Calculated properties

compound & case & functional & remark & result \\
\hline
(2×1)-reconstructed diamond(100) surface, each dimer carbon bonded to a single H & etch step (*C)2(*CH)CH + H2O(g) → (*C)2(*CH)C(OH) + H2(g) (H2O replacing H), supercell cross-section 1.01 nm² & r²SCAN+rVV10 & so low a frequency is only rough & lower limit on the imaginary-mode frequency ν$_{i}$ at the saddle point 193 1/cm \\
α-cristobalite SiO$_{2}$(101) with a single-silanol surface concentration of 4.9 × 10¹⁴ cm⁻² & reaction O-AlMeCl* + H → O-AlMe* + HCl (ligand's removal by a hydrogen atom; following O-H* + AlMe2Cl → O-AlMeCl* + CH4; the grafted Al is bonded to one O and one OH of the surface), slab area 1.63 nm² per cell & r²SCAN+rVV10 & so low a frequency is only rough & lower limit on ν$_{i}$ of the TS imaginary mode 98 1/cm \\
Ge(100)-(2×1), with one OH and one H on each dimer, and every OH on the same side of the row & etch step (*Ge)2(*GeH)Ge(OH) + HF(g) + HF(g) → (*Ge)2(*GeH)GeF + HF(g) + H2O(g) (HF replacing OH, with a second HF as the proton's relay), at the Ge that starts bonded to O at 1.80, Ge at 2.44, Ge at 2.45 and Ge at 2.52 Å, whose 1.80 Å bond breaks, 1.28 nm² cell & r²SCAN+rVV10 & so low a frequency is only rough & lower limit on the imaginary-mode frequency ν$_{i}$ at the saddle point 73 1/cm \\
otherwise hydrogen-terminated 4H-SiC(11$\bar{2}$0) surface & reaction SiCl3CH3(g) → SiCl2CH3* + Cl* (dissociative adsorption; SiCl2CH3 goes to the C atom and Cl to the Si atom) at two bonded surface atoms (bare Si and bare C), slab area 1.07 nm² per cell & r²SCAN+rVV10 & so low a frequency is only rough & lower limit on ν$_{i}$ of the TS imaginary mode 94 1/cm \\
otherwise bare Si(001)-(2×1) & reaction Ga(CH3)2* → GaCH3* + CH3* (decomposition of an adsorbed fragment; the group's CH3 moves to a surface Si atom that is three or more bonds from its site, and its Ga atom bonds to a surface Si atom that is two bonds from its site) at the two atoms of one dimer (Si-Ga(CH3)2 and Si-CH3), periodic surface cell, 2.36 nm² & r²SCAN+rVV10 & the reference surface relaxed to a lower form & minimum possible magnitude of the imaginary frequency at the saddle point 179 1/cm \\
Si$_{0.5}$Ge$_{0.5}$(100)-(2×1), with one H on each dimer atom & etch step (*Ge)SiF3 + HF(g) + H2O(g) → *GeH + H2O(g) + SiF4(g) (HF breaking the last Si-Ge back bond, with H2O as the proton's relay; once the site has reacted with 2 HF), one Si at the site coordinated before the step to F at 1.58, 1.59 and 1.59 Å and Ge at 2.37 Å, 1.22 nm² simulation cell & r²SCAN+rVV10 & one random arrangement of the alloy & lower bound on the imaginary frequency of the first-order saddle point 53 1/cm \\
bare m-HfO$_{2}$($\bar{1}$11) & reaction AlMe2Cl → AlMeCl* + Me* (dissociative adsorption), slab area 1.31 nm² per cell & r²SCAN+rVV10 & other bonds change too; so low a frequency is only rough & lower limit on ν$_{i}$ of the TS imaginary mode 128 1/cm \\